First-principles data

Al4C5HfZr in R3m, no. 160 by DFT-LDA → density of electronic states g(E) within roughly 0.4 eV on either side of the Fermi level 0.159 states/eV per atom